First-principles data

HSE06 on r2SCAN geometries run on indium zinc oxide (amorphous, 2 In per 1 Zn), In atom (neighbours O at 2.08, 2.14, 2.14, 2.19, 2.26 and 2.33 Å; nearest metal Zn at 3.04 Å; 3.87 Å from the defect) at an O vacancy with one H 3.1 Å away (charge 0; as H on metal; the missing O was bonded to 3 In and 1 Zn; the metals nearest to the vacant site are In at 1.8 Å, In at 2.2 Å, In at 2.2 Å, In at 3.4 Å and In at 3.5 Å) (remark: not checked against measurements; a learned potential made the glass; the structure isn't a minimum in HSE06; this method's Ga and In couplings were 30 to 70% too small in two measured radicals; the isotropic part lacks core polarization; this form is never the stable one in HSE06) finished: isotropic hyperfine constant A_iso of ¹¹⁵In = -30.9 MHz, ¹¹⁵In HFCC (smallest-magnitude principal component) = -30.4 MHz, A_mid(¹¹⁵In) (hyperfine principal value of intermediate magnitude) = -30.9 MHz, ¹¹⁵In A-tensor principal value (largest by absolute value) = -31.4 MHz
LAK on r2SCAN geometries run on indium zinc oxide (amorphous, 1 In per 1 Zn), In atom (neighbours O at 2.08, 2.09, 2.12 and 2.35 Å; H at 1.91 Å; nearest metal Zn at 3.03 Å; 1.91 Å from the defect) at an O vacancy holding one H (charge 0; as H on metal; the missing O was bonded to 1 In and 2 Zn; nearest metals Zn at 1.6 Å, In at 2.1 Å, Zn at 2.3 Å, In at 2.9 Å and Zn at 3.4 Å) (remark: not checked against measurements; a learned potential made the glass; the isotropic part lacks core polarization; this form is never the stable one in HSE06) finished: isotropic hyperfine constant A_iso of ¹¹⁵In = 185 MHz, ¹¹⁵In HFCC (smallest-magnitude principal component) = 174 MHz, A_mid(¹¹⁵In) (hyperfine principal value of intermediate magnitude) = 175 MHz, ¹¹⁵In A-tensor principal value (largest by absolute value) = 205 MHz